First-principles data

- OH-terminated amorphous SiO₂ (4.1 OH nm⁻²), C atom (in a molecule with no bond to the surface; bonded to 3 H and C; one of 3 alike) of intact adsorbed dicobalt hexacarbonyl tert-butylacetylene, at a coverage of 0.69/nm²: r2SCAN ΔSCF on r2SCAN+rVV10 geometries (remark: its lab check passed, but had no case like this; one small patch, and a learned potential made the glass; the surface is metastable, as it has a lower form) binding energy Eb of the carbon 1s level with respect to the vacuum level of the surface without adsorbates (calibrated to one measured line) 289.31 eV
- gaseous trimethylaluminium dimer (Al2Me6), C atom (bonded to 3 H and 2 Al; one of 2 alike), molecule in isolation: RPBE ΔSCF on r2SCAN+rVV10 geometries (remark: its lab check passed, but lacked some of these elements) C 1s binding energy (referenced to the vacuum level, calibrated to one measured line) 290.13 eV, shift in C 1s core ionisation energy relative to carbon attached to 4 H in CH₄ gas -0.71 eV
- adsorbate-free (111) surface of CoSi₂ with Si/Co/Si as its top three atomic layers, C atom (bonded to 3 H and C; one of 2 alike) of intact adsorbed HNEt2, at a coverage of 0.91/nm²: r2SCAN ΔSCF on r2SCAN+rVV10 geometries (remark: its lab check passed, but had no case like this; the hole is probably overscreened in this small cell) carbon 1s electron binding energy below the Fermi level after calibration against a single experimental peak 285.30 eV
- β-Si3N4(0001) with 6.0 NH2 and 6.0 NH per nm², C atom (in C2H6Al; bonded to 3 H and Al; one of 2 alike) of the adsorbed product of the step N-H* + AlMe3 → N-AlMe2* + CH4, coverage 0.67 per nm²: r2SCAN ΔSCF on r2SCAN+rVV10 geometries (remark: its lab check passed, but had no case like this; the product may have lower forms) binding energy Eb of the carbon 1s level with respect to the vacuum level of the surface without adsorbates (calibrated to one measured line) 286.84 eV